Q: What does DFT-r2SCAN give for Ba2Mg4GaSn3 in P-4m2 (uniaxial [001] strain of +1%)?
A: The density of states within about 0.2 eV of the Fermi energy is 0.348 states/eV per atom, the strain energy per atom is 0.324 meV/atom and the uniaxial stress σ (positive in tension) is 0.570 GPa.

Task: estimate the PBEsol+SOC result for NbCo3Al2 in P4/mmm.
Answer: density of states within about 0.2 eV of the Fermi energy 0.533 states/eV per atom

Task: estimate the DFT-HSE06 result for CaYAu2Sn2 in P-3m1.
Answer: density of states within about 0.2 eV of the Fermi energy 0.396 states/eV per atom

Task: estimate the DFT (LDA) result for Ta2CrS6 in P-31m.
Answer: density of states within about 0.2 eV of the Fermi energy 0.253 states/eV per atom, spin polarisation near the Fermi level -77.31 % and max. atomic spin moment ms 2.126 Bohr magnetons

Q: What does DFT (LDA) give for LiCu3 in Pm-3m (remark: doubtful: the k-mesh, or the interpolation on it, may be too coarse)?
A: The density of states within about 0.2 eV of the Fermi energy is 0.346 states/eV per atom and the average Fermi velocity is 7.511 10⁵ m/s.

Task: estimate the DFT-r2SCAN result for Hf2Sn in P63/mmc.
Answer: density of states within about 0.2 eV of the Fermi energy 0.399 states/eV per atom, GH 60.29 GPa, isotropic Young's modulus in the Voigt–Reuss–Hill (VRH) scheme 155.0 GPa, elastic modulus C11 211.2 GPa, elastic modulus C12 99.94 GPa and elastic modulus C13 52.47 GPa

Task: estimate the DFT-PBEsol result for Co3NiAl4 in Im-3m (on the lattice of Co3PtAl4).
Answer: density of states within about 0.2 eV of the Fermi energy 0.562 states/eV per atom, spin polarisation near the Fermi level 27.20 % and max. atomic spin moment ms 0.308 Bohr magnetons

Q: What does PBEsol+SOC give for Mn2CoAuSb2 in P-4m2?
A: The density of states within about 0.2 eV of the Fermi energy is 0.305 states/eV per atom, the max. atomic spin moment ms is 3.644 Bohr magnetons and the largest orbital moment magnitude on any atom is 0.026 Bohr magnetons.

Q: What does DFT (LDA) give for B27-TiB?
A: The density of states within about 0.2 eV of the Fermi energy is 0.518 states/eV per atom.

Q: What does DFT-HSE06 give for Cu2GeSb2 in I-42d?
A: The density of states within about 0.2 eV of the Fermi energy is 0.079 states/eV per atom.

Q: What does MS0 give for PoSe3 in Im-3m (+2.25% (001) biaxial strain, out-of-plane dimension fixed)?
A: The density of states within about 0.2 eV of the Fermi energy is 0.590 states/eV per atom, the average Fermi velocity is 12.28 10⁵ m/s and the average in-plane stress (σxx + σyy)/2 (tensile > 0) is 3.176 GPa.

Q: What does DFT-PBEsol give for KAgCl3 in R-3c (-1.6% biaxial strain in the (0001) plane)?
A: The density of states within about 0.2 eV of the Fermi energy is 0.247 states/eV per atom, the strain energy per atom is 2.037 meV/atom and the average in-plane stress (σxx + σyy)/2 (tensile > 0) is -0.796 GPa.